1. rhombohedral potassium metaniobate (R3m, rhombohedral), -0.8% [11-20] uniaxial strain: DFT-PBE unit cell dimension c 7.065 angstrom, volumetric mass density 4.465 g/cm3, average nearest-neighbor distance 2.066 angstrom, minimum first-shell distance around O 1.870 angstrom, maximum distance from O to its first-shell neighbors 1.908 angstrom, average strain perpendicular to the loading direction 0.344 %; vs expt.: unstrained KNbO3 (orthorhombic, Amm2): density = 4.621 g/cm³ (single crystal)
2. NiAuIn2 (P2/m, monoclinic): DFT-PBEsol cell volume per atom 19.3 A^3/atom
3. CdZnTe2 (P-4m2): HSE06@PBE calculated band gap 1.73 eV
4. Pb2Sn2I7Br, atomically thin sheet, biaxial in-plane strain ε = +1%: DFT-HSE06 calculated band gap 2.77 eV